Crystal	Symmetry	Method	Result
rhombohedral LaFeO3	R-3c	r²SCAN+U	mean La Bader volume 17.6 Å3; mean Fe Bader volume 7.2 Å3; mean O Bader volume 12.0 Å3
GaMg6Sn	Amm2, No. 38	r2SCAN	mean Mg Bader volume 10.3 Å3; mean Ga Bader volume 40.5 Å3; mean Sn Bader volume 48.1 Å3